{"compound": "Cd2B5O9At·H2O", "space_group": "P1", "method": "DFT-r2SCAN", "ρ [g/cm3]": 4.92, "ΔE vs. competing phases [meV atom⁻¹]": 50}
{"compound": "CrAuS4", "space_group": "P2/m, no. 10", "method": "DFT-r2SCAN", "formation enthalpy [eV/atom]": -0.45}
{"compound": "ilmenite-type MgGeO3", "method": "DFT-r2SCAN", "total magnetic moment per atom [μB/atom]": 0.00}
{"compound": "NbTaK2N4", "space_group": "I-4, no. 82", "method": "DFT-r2SCAN", "cell volume per atom [Å³/atom]": 18.3}